Simulation summary

K₂BaO₂ (P3̄m1) was studied in DD-r2SCANH with spin-orbit coupling, where its excess of the least direct gap over the band gap by DD-r2SCANH equals 0.37 eV.
ZnIn₂SnP₄ (I4̄2m) was studied in DD-r2SCANH with spin-orbit coupling, where its excess of the least direct gap over the band gap by DD-r2SCANH equals 0.00 eV.
Within DD-r2SCANH with spin-orbit coupling, CuCdAlS₃ (Cm) is found to have an excess of the least direct gap over the band gap by DD-r2SCANH of 0.00 eV.
Ba2PbTeO6 (C2/m) was studied in DD-r2SCANH with spin-orbit coupling, where its excess of the least direct gap over the band gap by DD-r2SCANH equals 1.00 eV.
Within DD-r2SCANH with spin-orbit coupling, CaGa₂Te₄ (I422) is found to have an excess of the least direct gap over the band gap by DD-r2SCANH of 0.46 eV.
Within DD-r2SCANH with spin-orbit coupling, CaZn4O5 (P3m1) is found to have an excess of the least direct gap over the band gap by DD-r2SCANH of 0.00 eV.
AgMg₂InSe₄ (Cm) was studied in DD-r2SCANH with spin-orbit coupling, where its excess of the least direct gap over the band gap by DD-r2SCANH equals 0.00 eV.
SnS₂ (tin disulfide) (R3̄m) was studied in DD-r2SCANH with spin-orbit coupling, where its excess of the least direct gap over the band gap by DD-r2SCANH equals 0.27 eV.